| compound | symmetry | functional | E_g^HSE06 [eV] |
|---|---|---|---|
| tetragonal CrOsO4 | I41md | HSE06 | 0.92 |
| orthorhombic Cs4Cr6S7 | Amm2 | HSE06 | 1.08 |
| orthorhombic EuMgF4 | Cmc21 | HSE06 | 3.01 |
| rhombohedral Cs3V7O16 | R3m | HSE06 | 1.14 |
| (NO2)CoNF4 | Cm | HSE06 | 2.94 |
| triclinic ordered Cs0.5Rb0.5SCN | P1 | HSE06 | 5.19 |
| tetragonal LiMnTe2 | I-42d | HSE06 | 0.00 |
| tetragonal Co2VO4 | I41/amd | HSE06 | 1.92 |
| orthorhombic FePtO4 | Cmmm | HSE06 | 0.00 |
| SrB2O4 | Pbcn | HSE06 | 6.83 |